| compound | system | method | mean distance from B to 4 N neighbours (for the defect's B) [Å] |
|---|---|---|---|
| AlN (aluminium nitride) | Ga<sub>Al</sub>-B<sub>Al</sub> complex, charge state 0, Cs symmetry | RPBE at r2SCAN's lattice | 1.664 |